formula	symmetry	method	remark	result
Pnnm Bi2O2S(021) on R-3m KHoS2(0001)	-	r2SCAN+rVV10	-	work of separation 0.697 J/m²; shortest distance across 2.61 Å; interface dipole 2.33 eV
Pna21 BeSiN2(010) on P-4m2 HgCdTe2(100) [zincblende (110)]	-	r2SCAN+rVV10 with HSE06 band edges	-	valence offset (film less substrate) -1.97 eV; conduction offset (film less substrate) 4.10 eV
tetragonal GeSn3	P-4m2	r2SCAN+rVV10	-	work of adhesion to MgO(001) by r2SCAN+rVV10 0.33 J/m²; wetting ratio with MgO(001) by r2SCAN+rVV10 0.20
monoclinic C3Fe2Y2	C2/m	DFT (r2SCAN)	-	formation energy -0.2 eV/atom
YGe3 (021) [Cmcm]/Ag (111) [Fm-3m] interface, coincidence cell 3	-	r2SCAN+rVV10	-	work of separation 1.68 J/m²; shortest distance across 2.54 Å; contact potential 0.0545 eV
NbN (10-10) [P-6m2]/CuPN2 (101) [I-42d] interface, coincidence cell 2	-	r2SCAN+rVV10	-	shortest distance across 1.85 Å; interface dipole 0.322 eV
AgGaSe2 (110) [I-42d]/Si (111) [Fd-3m] heterointerface	-	r2SCAN+rVV10 with HSE06 band edges	-	valence offset (film less substrate) -0.541 eV; conduction offset (film less substrate) -0.268 eV
HfO2 (010) [Pbca]/Cs2SnCl6 (100) [Fm-3m] heterointerface	-	r2SCAN+rVV10 with HSE06 band edges	-	valence offset (film less substrate) 0.0870 eV; conduction offset (film less substrate) 2.18 eV
C (0001) [P6_3/mmc]/MgV2O6 (001) [C2/m] interface	-	r2SCAN+rVV10	-	shortest distance across 3.09 Å; interface dipole -0.323 eV
IrAs3 (110) [Im-3]/Mg2Sn (110) [Fm-3m] interface	-	r2SCAN+rVV10	-	work of separation 1.69 J/m²; shortest distance across 2.61 Å; interface dipole 0.386 eV
Ti5Ge3 contact to Si (001)	-	DFT (r2SCAN)	-	interface energy 0.594 J/m²
F-43m ScPdSb(110) on I-42d CuInS2(110)	-	r2SCAN+rVV10	-	work of separation 1.43 J/m²; shortest distance across 2.49 Å; interface dipole -0.622 eV
GaN (11-20) [P6_3mc]/C (100) [Fd-3m] interface	-	r2SCAN+rVV10	-	shortest distance across 1.30 Å
CuSe2 (010) [Pnnm]/Si2N2O (100) [Cmc2_1] interface, coincidence cell 2	-	r2SCAN+rVV10	-	shortest distance across 1.90 Å
TaGe2 contact to BeTe (110)	-	r2SCAN with HSE06 band edges	this method failed a lab check: a barrier's change between two contacts on one III–V crystal; this method failed a lab check: a barrier's change between two nitrides or other such compounds on Si or Ge	electron barrier 1.96 eV; hole barrier 0.453 eV
AlInP2 (100) [P-4m2] [zincblende (110)]/TaBO4 (100) [I4_1/amd] interface	-	r2SCAN+rVV10	-	work of separation 1.60 J/m²; shortest distance across 1.80 Å; interface dipole 0.197 eV